{"compound": "Ca12Zn6Sn", "space_group": "Im-3, No. 204", "method": "r2SCAN", "wavelength of the dip in reflectivity [nm]": 560, "dip reflectance [%]": 58}